polar Pca2₁ Hf<sub>0.5</sub>Zr<sub>0.5</sub>O<sub>2</sub> with cation-site fractions of 3.12% Al and 3.12% P, stress-free, Hf<sub>15</sub>Zr<sub>15</sub>AlPO<sub>64</sub> SQS supercell, one configuration by PBEsol (remark: not checked against measurements) -> cell length a 5.267 Å, b-axis lattice parameter 5.034 Å, cell length c 5.048 Å